DFT results

Q: What does PBE with spin-orbit coupling, by independent particles and with the shift to HSE06's gap, where absorption reaches 1 per μm give for sperrylite (platinum diarsenide) (gap: HSE06, wavelength: 589, thickness: 500) (remark: by direct transitions alone, 0.77 eV above the indirect gap)?
A: The photon energy at α = 1 × 10⁴ cm⁻¹ including spin-orbit coupling (SOC) is 1.41 eV.

Task: estimate the r2SCAN with spin-orbit coupling, by independent particles and with the shift to HSE06's gap, where absorption reaches 1 per μm result for SnSbSF3 in P1 (gap: HSE06, wavelength: 589, thickness: 500) (remark: by direct transitions alone, 0.19 eV above the indirect gap).
Answer: photon energy at α = 1 × 10⁴ cm⁻¹ including spin-orbit coupling (SOC) 3.48 eV

Task: estimate the r2SCAN with spin-orbit coupling, by independent particles and with the shift to G0W0's gap, where absorption reaches 1 per μm result for MgTeCl6 in R3 (gap: G0W0, wavelength: 230, thickness: 500).
Answer: photon energy at α = 1 × 10⁴ cm⁻¹ including spin-orbit coupling (SOC) 4.66 eV

Task: estimate the r2SCAN with spin-orbit coupling, by independent particles and with the shift to HSE06's gap, where absorption reaches 1 per μm result for NaAsTe2 in P2_1, monoclinic (gap: HSE06, wavelength: 1550, thickness: 500) (remark: by direct transitions alone, 0.20 eV above the indirect gap).
Answer: photon energy at α = 1 × 10⁴ cm⁻¹ including spin-orbit coupling (SOC) 1.48 eV

Q: What does r2SCAN with spin-orbit coupling, by independent particles and with the shift to HSE06's gap, where absorption reaches 1 per μm give for Ge2As2Se5 in P-3m1, trigonal (gap: HSE06, wavelength: 589, thickness: 500)?
A: The photon energy at α = 1 × 10⁴ cm⁻¹ including spin-orbit coupling (SOC) is 0.67 eV.

Q: What does r2SCAN with spin-orbit coupling, by independent particles and with the shift to HSE06's gap, where absorption reaches 1 per μm give for KAuS2 in C2/m, monoclinic (gap: HSE06, wavelength: 589, thickness: 500) (remark: by direct transitions alone, 0.99 eV above the indirect gap)?
A: The photon energy at α = 1 × 10⁴ cm⁻¹ including spin-orbit coupling (SOC) is 2.53 eV.

Q: What does r2SCAN with spin-orbit coupling, by independent particles and with the shift to HSE06's gap, where absorption reaches 1 per μm give for Sr4SnTe5 in Imm2, orthorhombic (gap: HSE06, wavelength: 589, thickness: 500)?
A: The photon energy at α = 1 × 10⁴ cm⁻¹ including spin-orbit coupling (SOC) is 1.20 eV.

Q: What does r2SCAN with spin-orbit coupling, by independent particles and with the shift to HSE06's gap, where absorption reaches 1 per μm give for HgIn2Se2 in P-6m2, hexagonal (gap: HSE06, wavelength: 589, thickness: 500)?
A: The photon energy at α = 1 × 10⁴ cm⁻¹ including spin-orbit coupling (SOC) is 1.38 eV.